Simulation summary

crystal & system & theory & remark & imaginary vibrational frequency of S in the fixed host, lowest of three modes [1/cm] & S vibrational frequency (host atoms fixed, middle of three modes) [1/cm] & ω$_{max}$ of the three S vibrational modes in the frozen-host approximation [1/cm] \\
\hline
an extra S atom in amorphous MoN & in one cell, at the highest saddle of the easiest endless path, with nearby atoms N 1.91, Mo 2.31, Mo 2.33, Mo 2.33, Mo 2.61, Mo 2.90 Å away & r2SCAN & a learned potential made the glass & 186 & 349 & 480 \\